formula & case & theory & remark & relative enthalpy ΔH at 298 K (isolated reactants taken as zero) [kJ mol⁻¹] \\
\hline
reaction intermediate of MoO2Br2 + Al(CH3)2Cl → MoO2BrCl + Al(CH3)2Br (ligand exchange, gas phase) & singlet, with both the reactant and the product bonds & r2SCAN-D4//ωB97X-D3(BJ) & not checked against measurements & -38.7 \\
reactant complex of the gas-phase abstraction Ni(tmeda)Cl2 + H → Ni(CH3N(CH2)CH2CH2N(CH3)CH3)Cl2 + H2 & doublet; tmeda: tetramethylethylenediamine & PW6B95-D3(BJ)//ωB97X-D3(BJ) & not checked against measurements & -103.5 \\
product complex of the gas-phase reaction Zr(N(CH3)2)4 + SiH3OH → Zr(N(CH3)2)3(OSiH3) + HN(CH3)2 & singlet; second reactant: a molecular model of a lone silanol, in its smallest model; surface modeled: silica & PBE0-D3(BJ)//ωB97X-D3(BJ) & not checked against measurements & -151.0 \\
intermediate in the insertion reaction ZrCl4 + SiF2 → Zr(SiClF2)Cl3 in the gas phase & singlet, with both the reactant and the product bonds & r2SCAN-D4//ωB97X-D3(BJ) & not checked against measurements & -46.4 \\
encounter complex in the gas-phase protolytic reaction of MoO2Br2 with H2O2 yielding MoO2(OOH)Br and HBr & singlet state & r2SCAN-D4//ωB97X-D3(BJ) & not checked against measurements & -36.2 \\
reaction intermediate of MoO2I2 + AlCl3 → MoO2ClI + AlCl2I (ligand exchange, gas phase) & singlet, with both the reactant and the product bonds & ωB97M-V//ωB97X-D3(BJ) & not checked against measurements & -42.0 \\
complex of MoHCl3 with Al(CH3)2Cl formed when MoCl4 and AlH(CH3)2 exchange ligands in the gas phase & triplet spin state & PBE0-D3(BJ)//ωB97X-D3(BJ) & not checked against measurements & -146.2 \\
reactant complex (RC) for RhCl(CO)2 + (CH3)3CNH2 → Rh((CH3)3CNH)(CO)2 + HCl (protolysis, gas phase) & singlet state & PW6B95-D3(BJ)//ωB97X-D3(BJ) & not checked against measurements & -165.1 \\
intermediate of the gas-phase silylation Pt(acac)2 + SiH4 → Pt(SiH3)(acac) + Hacac & singlet, whose only reacting bonds are the old Pt-O and the new Pt-Si; Hacac: acetylacetone (enol), acac: acetylacetonate & PW6B95-D3(BJ)//ωB97X-D3(BJ) & not checked against measurements; a run didn't converge & -22.6 \\
the reactant complex of the gas-phase insertion AlH(CH3)2 + SiCl2 → AlH(SiCl2CH3)(CH3) & singlet & PW6B95-D3(BJ)//ωB97X-D3(BJ) & not checked against measurements & -133.6 \\
complex of Sn(CH3)Cl with Al(CH3)2Cl formed when SnCl2 and Al(CH3)3 exchange ligands in the gas phase & singlet state & PBE0-D3(BJ)//ωB97X-D3(BJ) & not checked against measurements & -141.3 \\
the reactant complex of the gas-phase oxygen transfer RhCp + N2O → RhOCp + N2 & triplet & r2SCAN-D4//ωB97X-D3(BJ) & not checked against measurements & -106.1 \\
reaction intermediate of BBr3 + AlH3 → BHBr2 + AlH2Br (ligand exchange, gas phase) & singlet, with both the reactant and the product bonds & PBE0-D3(BJ)//ωB97X-D3(BJ) & not checked against measurements & -122.2 \\
reactant complex of the gas-phase oxidative addition Rh(acac)(CO) + SiH2Cl2 → RhH(SiHCl2)(acac)(CO) & singlet; acac: acetylacetonate & PBE0-D3(BJ)//ωB97X-D3(BJ) & not checked against measurements & -85.4 \\
reactant complex (RC) for MoOCl4 + SiH(OSiH3)3 → MoH(O)Cl3 + SiCl(OSiH3)3 in the gas phase & singlet; second reactant: a molecular model of a hydride; surface modeled: silica & r2SCAN-D4//ωB97X-D3(BJ) & not checked against measurements & -34.8 \\
the product complex of the gas-phase reaction HfCp2Cl2 + SiF(OH)(OSiH3)2 → Hf(OSiF(OSiH3)2)CpCl2 + CpH & singlet; second reactant: a molecular model of a silanol beside a fluoride; surface modeled: silica & PBE0-D3(BJ)//ωB97X-D3(BJ) & not checked against measurements & -48.4 \\